compound, symmetry, functional, remark, median energy of the optical transitions [eV]
mercury sulfide (HgS), "Pmn2₁, No. 31", LAK, -, 4.409
Cd₂Hg₄S₃Se₃, "Cm, No. 8", r2SCAN meta-GGA, "doubtful: the k-mesh, or the interpolation on it, may be too coarse", 3.504
Fe2Si8As3P5, P1, r2SCAN meta-GGA, -, 4.030
AgAlSnSe₄, "Imma, No. 74", r2SCAN meta-GGA, -, 4.346